compound, case, theory, remark, result
aqueous reaction in which HF breaks the Ge-Ge bond of the Ge model cluster GeH2(GeH3)-GeH3, "3 further explicit waters, etchant at 1 mol/L, direct path with no adduct", ωB97M-V/SMD//B3LYP-D4, this method missed its lab check, "reactant-complex free energy at 25 °C, referenced to the free reactants 24.5 kJ/mol; activation free energy with respect to the isolated reactants at 25 °C (Ge–Ge scission with Ge–F formation and 4 H transfers) 159.7 kJ/mol; Gibbs free energy of the product complex relative to the separated reactants at 25 °C 32.6 kJ/mol"
aqueous cleavage of the In-O bond of In(OH)2(H2O)-OIn(OH)2(H2O) (a cluster model of In2O3) by oxalic acid, "3 further explicit waters, etchant at 1 mol/L, a path on which the metal first binds the new group", ωB97M-V/SMD//B3LYP-D4, "this method missed its lab check; includes the metal's uptake of water; the metal may hold too few waters; forms with a further bridge, which can be much lower, were left out", "reactant-complex free energy at 25 °C, referenced to the free reactants -81.6 kJ/mol; Gibbs free energy of the first transition state (In-O bond formation) relative to the separated reactants at 25 °C -44.6 kJ/mol; ΔG for forming the first intermediate, with the bond unbroken and a new non-water ligand on the metal, from the separate reactants at 25 °C -115.9 kJ/mol; free energy of the second transition state (formation of the In–O bond) relative to the isolated reactants at 25 °C -89.0 kJ/mol; Gibbs free energy of the second intermediate (bond intact, new non-water ligand on the metal) relative to the separated reactants at 25 °C -143.6 kJ/mol; Gibbs free energy of the product complex relative to the separated reactants at 25 °C -96.8 kJ/mol"